1. 3C-silicon carbide, B_{C}-B_{Si} pair, 3C polytype, charge -1, C3v symmetry, atom: the defect's B nearest to C, with 3 C and 1 B as neighbours: r2SCAN meta-GGA largest principal self-force constant with all other atoms frozen 16.7 eV/Å², on-site IFC (intermediate axis, other atoms fixed) 16.7 eV/Å², on-site force constant along the softest direction (all other atoms fixed) 12.6 eV/Å²
2. rhombohedral perovskite lanthanum aluminate, H_{i}-H_{i} pair, charge 0, Ci symmetry, atom: one of the defect's two H, with 1 H and 2 La as neighbours: r2SCAN meta-GGA largest principal self-force constant with all other atoms frozen 30.0 eV/Å², on-site IFC (intermediate axis, other atoms fixed) 9.39 eV/Å², on-site force constant along the softest direction (all other atoms fixed) 2.59 eV/Å², EZP(H) − EZP(D) in the harmonic approximation 84 meV
3. cubic diamond (carbon), C_{i}-C_{i} pair, charge 0, C1 symmetry, atom: the defect's C with the longer distance to its nearest C, with 4 C as neighbours: r2SCAN meta-GGA (remark: the defect has a further local mode, which wasn't calculated) largest principal self-force constant with all other atoms frozen 80.9 eV/Å², on-site IFC (intermediate axis, other atoms fixed) 52.9 eV/Å², on-site force constant along the softest direction (all other atoms fixed) 26.2 eV/Å²
4. zinc-blende GaAs (F-43m), Si on As's site next to interstitial Li, charge 0, C3v symmetry, atom: the defect's Li, with 1 Si, 3 As and 6 Ga as neighbours: r2SCAN meta-GGA largest principal self-force constant with all other atoms frozen 3.66 eV/Å², on-site IFC (intermediate axis, other atoms fixed) 3.34 eV/Å², on-site force constant along the softest direction (all other atoms fixed) 3.30 eV/Å²
5. bixbyite indium oxide, N_{O}-Ti_{In} pair, charge 0, C1 symmetry, atom: the defect's N, with 1 Ti, 3 In and 2 O as neighbours: r2SCAN meta-GGA (remark: the structure may be metastable in r2SCAN) largest principal self-force constant with all other atoms frozen 24.8 eV/Å², on-site IFC (intermediate axis, other atoms fixed) 10.5 eV/Å², on-site force constant along the softest direction (all other atoms fixed) 9.18 eV/Å²
6. zincblende aluminum arsenide, C_{As}-V_{As} pair, charge 0, Cs symmetry, atom: the defect's C, with 4 Al as neighbours: r2SCAN meta-GGA (remark: the defect has a further local mode, which wasn't calculated) largest principal self-force constant with all other atoms frozen 17.1 eV/Å², on-site IFC (intermediate axis, other atoms fixed) 13.9 eV/Å², on-site force constant along the softest direction (all other atoms fixed) 12.5 eV/Å²
7. monoclinic zirconia, C_{O}-La_{Zr} pair, charge -1, at a 4-fold site of O, C1 symmetry, atom: the defect's C, with 1 O, 3 Zr and 1 La as neighbours: r2SCAN meta-GGA largest principal self-force constant with all other atoms frozen 29.4 eV/Å², on-site IFC (intermediate axis, other atoms fixed) 17.5 eV/Å², on-site force constant along the softest direction (all other atoms fixed) 11.4 eV/Å²
8. wurtzite aluminum nitride, Si_{Al}-V_{N} pair, charge +1, Cs symmetry, atom: the defect's Si, with 3 N as neighbours: r2SCAN meta-GGA largest principal self-force constant with all other atoms frozen 22.5 eV/Å², on-site IFC (intermediate axis, other atoms fixed) 22.2 eV/Å², on-site force constant along the softest direction (all other atoms fixed) 16.5 eV/Å²
9. monoclinic hafnium oxide, Mg_{Hf}-S_{O} pair, charge +4, at a 3-fold site of O, C1 symmetry, atom: the defect's S, with 3 O, 1 Mg and 4 Hf as neighbours: r2SCAN meta-GGA largest principal self-force constant with all other atoms frozen 53.7 eV/Å², on-site IFC (intermediate axis, other atoms fixed) 44.2 eV/Å², on-site force constant along the softest direction (all other atoms fixed) 35.3 eV/Å²
10. wurtzite zinc oxide, Li_{Zn}-Li_{i} pair, charge 0, Cs symmetry, atom: the defect's Li with the longer distance to its nearest O, with 4 O, 1 Li and 3 Zn as neighbours: r2SCAN meta-GGA (remark: the structure may be metastable in r2SCAN) largest principal self-force constant with all other atoms frozen 9.85 eV/Å², on-site IFC (intermediate axis, other atoms fixed) 4.47 eV/Å², on-site force constant along the softest direction (all other atoms fixed) 4.39 eV/Å²
11. BN (F-43m), C on B's site next to Si on B's site, charge 0, Cs symmetry, atom: the defect's C, with 3 N and 1 Si as neighbours: r2SCAN meta-GGA largest principal self-force constant with all other atoms frozen 42.5 eV/Å², on-site IFC (intermediate axis, other atoms fixed) 41.8 eV/Å², on-site force constant along the softest direction (all other atoms fixed) 27.7 eV/Å²
12. alpha-tin monoxide, H_{i}-H_{i} pair, charge 0, C4v symmetry, atom: one of the defect's two H, with 1 H as neighbours: r2SCAN meta-GGA largest principal self-force constant with all other atoms frozen 30.4 eV/Å², on-site IFC (intermediate axis, other atoms fixed) 1.04 eV/Å², on-site force constant along the softest direction (all other atoms fixed) 1.00 eV/Å², EZP(H) − EZP(D) in the harmonic approximation 60 meV
13. zircon-type hafnium silicate, La_{Hf}-P_{Si} pair, charge -2, C1 symmetry, atom: the defect's P, with 3 O and 1 Si as neighbours: r2SCAN meta-GGA largest principal self-force constant with all other atoms frozen 63.1 eV/Å², on-site IFC (intermediate axis, other atoms fixed) 43.0 eV/Å², on-site force constant along the softest direction (all other atoms fixed) 38.3 eV/Å²
14. HZO (Pc), N_{O}-Si_{Hf} pair, polar orthorhombic phase, Hf and Zr in alternate (001) planes, charge +2, at a 4-fold site of O, C1 symmetry, atom: the defect's Si, with 3 O and 1 N as neighbours: r2SCAN meta-GGA largest principal self-force constant with all other atoms frozen 45.4 eV/Å², on-site IFC (intermediate axis, other atoms fixed) 35.1 eV/Å², on-site force constant along the softest direction (all other atoms fixed) 28.2 eV/Å²
15. 2H-tungsten diselenide, N_{Se}, 2H polytype, at the measured lattice, charge -1, C3v symmetry, atom: the defect's N, with 3 W as neighbours: r2SCAN meta-GGA largest principal self-force constant with all other atoms frozen 16.7 eV/Å², on-site IFC (intermediate axis, other atoms fixed) 16.5 eV/Å², on-site force constant along the softest direction (all other atoms fixed) 16.1 eV/Å²
16. rutile GeO2 (P42/mnm), As on Ge's site next to N on O's site, charge 0, Cs symmetry, atom: the defect's N, with 1 As and 2 Ge as neighbours: r2SCAN meta-GGA largest principal self-force constant with all other atoms frozen 43.4 eV/Å², on-site IFC (intermediate axis, other atoms fixed) 32.0 eV/Å², on-site force constant along the softest direction (all other atoms fixed) 7.58 eV/Å²